First-principles data

AgCu2AsSe4 [#121], in the AgCu2SbSe4 lattice
functional: DFT (LDA)
electronic DOS in a window of about ±0.2 eV centered on the Fermi energy: 0.324 states/eV per atom

Al2CoCu2 [#139]
functional: DFT-r2SCAN
electronic DOS in a window of about ±0.2 eV centered on the Fermi energy: 0.261 states/eV per atom
spin polarization near the Fermi level: 22.53 %
maximum site-projected spin moment: 0.751 μ_B

Au2CuSn4 [C2/m]
functional: DFT-PBEsol
electronic DOS in a window of about ±0.2 eV centered on the Fermi energy: 0.329 states/eV per atom

SrRuFeP2 [#119]
functional: DFT-PBEsol
electronic DOS in a window of about ±0.2 eV centered on the Fermi energy: 0.427 states/eV per atom

TaZr2S2Se4 [#156]
functional: rev-vdW-DF2
electronic DOS in a window of about ±0.2 eV centered on the Fermi energy: 0.410 states/eV per atom

ZrTe2 [#186]
functional: DFT (LDA)
electronic DOS in a window of about ±0.2 eV centered on the Fermi energy: 0.342 states/eV per atom

NbZrB2 [#38]
functional: DFT-PBEsol
electronic DOS in a window of about ±0.2 eV centered on the Fermi energy: 0.391 states/eV per atom
average electron speed at the Fermi level: 4.665 10⁵ m/s

Nb8Re [#139]
functional: DFT (LDA)
electronic DOS in a window of about ±0.2 eV centered on the Fermi energy: 1.135 states/eV per atom

Ti2Fe2RhPdAl2 [#115]
functional: v2-sregTM
remark: doubtful
electronic DOS in a window of about ±0.2 eV centered on the Fermi energy: 0.369 states/eV per atom
spin polarization near the Fermi level: 73.76 %

ordered La2Co2Al0.5Ga0.5 [#5], in the La4Ru4AlGa lattice
functional: DFT-r2SCAN
electronic DOS in a window of about ±0.2 eV centered on the Fermi energy: 0.800 states/eV per atom

Sr2SnTe5 [#8]
functional: DFT-PBEsol
electronic DOS in a window of about ±0.2 eV centered on the Fermi energy: 0.158 states/eV per atom

IrIn4 [#229], in the CoIn4 lattice
functional: PBEsol+SOC
electronic DOS in a window of about ±0.2 eV centered on the Fermi energy: 0.743 states/eV per atom

PdGe [#63]
functional: vdW-DF3-opt2
electronic DOS in a window of about ±0.2 eV centered on the Fermi energy: 0.429 states/eV per atom

CrFe2Ni5 [#139], under biaxial strain of -3% in the (001) plane
functional: optB86b-vdW
remark: doubtful
electronic DOS in a window of about ±0.2 eV centered on the Fermi energy: 0.965 states/eV per atom
spin polarization near the Fermi level: -62.84 %
maximum site-projected spin moment: 2.342 μ_B

hexagonal TiB2, +2.25% shear deformation between [1-100] and [11-20]
functional: DFT-PBEsol
electronic DOS in a window of about ±0.2 eV centered on the Fermi energy: 0.129 states/eV per atom
strain energy per atom: 4.015 meV/atom
shearing stress (τ): 6.814 GPa

TaSn2 [#180]
functional: DFT-PBEsol
electronic DOS in a window of about ±0.2 eV centered on the Fermi energy: 0.504 states/eV per atom

PtRhNiAl3 [#99], -2.4% strain applied along the [110] axis
functional: DFT-PBEsol
electronic DOS in a window of about ±0.2 eV centered on the Fermi energy: 0.329 states/eV per atom

TiPt4Cu [#216]
functional: DFT-HSE06
electronic DOS in a window of about ±0.2 eV centered on the Fermi energy: 0.372 states/eV per atom

Tl3GaAlSb5 [Imm2], -0.8% biaxial strain in the (010) plane
functional: DFT-PBEsol
electronic DOS in a window of about ±0.2 eV centered on the Fermi energy: 0.068 states/eV per atom
strain energy per atom: 0.967 meV/atom
average in-plane stress (tensile positive): -0.582 GPa

CoIn6 [P4/mmm], +2% uniaxial strain along [100]
functional: DFT-r2SCAN
electronic DOS in a window of about ±0.2 eV centered on the Fermi energy: 0.595 states/eV per atom
strain energy per atom: 2.122 meV/atom
stress along the uniaxial loading direction (positive for tension): 1.288 GPa

beta-TiPt
functional: WC
electronic DOS in a window of about ±0.2 eV centered on the Fermi energy: 1.396 states/eV per atom
average electron speed at the Fermi level: 3.962 10⁵ m/s

CoGe [#216]
functional: MS-PBEl
electronic DOS in a window of about ±0.2 eV centered on the Fermi energy: 0.588 states/eV per atom
average electron speed at the Fermi level: 5.017 10⁵ m/s

Sr3Ga [#123]
functional: HSE12s
electronic DOS in a window of about ±0.2 eV centered on the Fermi energy: 0.669 states/eV per atom
Hill-averaged shear modulus GH: 11.67 GPa
E_VRH: 28.58 GPa
single-crystal elastic constant C11: 33.90 GPa
single-crystal elastic constant C12: 9.96 GPa
single-crystal elastic constant C13: 10.91 GPa

Ca3Cd2As4 [#12]
functional: DFT (LDA)
electronic DOS in a window of about ±0.2 eV centered on the Fermi energy: 0.150 states/eV per atom